DFT results

HSEsol+SOC run on Hf4GaSi (I422) finished: theoretical band-gap energy = 0.00 eV
optB86b-vdW run on TaWSe2Te2 (P3m1) finished: theoretical band-gap energy = 0.00 eV
r²SCAN+D3(BJ) run on ZrVN2 (Pmma), on the lattice of ZrTiN2 finished: theoretical band-gap energy = 0.00 eV
DFT-HSE06 run on RuAlCl6 (R-3m) (remark: not the ground state) finished: theoretical band-gap energy = 2.22 eV
DFT-HSE06 run on K3CuAg2C6 (C2/m) finished: theoretical band-gap energy = 3.16 eV
SCAN run on SnZnO2 (I4_1/amd) finished: theoretical band-gap energy = 0.28 eV
DFT-HSE06 run on Mg3Cd2O5 (C2/m) finished: theoretical band-gap energy = 3.00 eV
DFT-HSE06 run on InAlS2 (Pnma) finished: theoretical band-gap energy = 1.18 eV
SCAN0 run on Ba2SrW2O9 (R-3m), +3.38% shear strain between [1-100] and [0001] finished: theoretical band-gap energy = 5.12 eV
DFT-HSE06 run on Mg2HgSTe2 (Imm2) finished: theoretical band-gap energy = 1.76 eV
LC-ωPBE run on Ba2InO3Cl (P4/nmm) finished: theoretical band-gap energy = 8.63 eV
OFR2 run on VTaNbC3 (Imm2) finished: theoretical band-gap energy = 0.00 eV
DFT-HSE06 run on Ti2Ag (I4/mmm) finished: theoretical band-gap energy = 0.00 eV
HISS run on SrNb2Cu2 (I4/mmm), on the lattice of SrNb2Ir2 finished: theoretical band-gap energy = 0.00 eV
optB88-vdW run on Zn2SSe (P-4m2), +1.6% biaxial strain in the (001) plane finished: theoretical band-gap energy = 1.33 eV
DFT-r2SCAN run on LiC2HO2 (P-1), +1.5% uniaxial strain along [100] finished: theoretical band-gap energy = 3.64 eV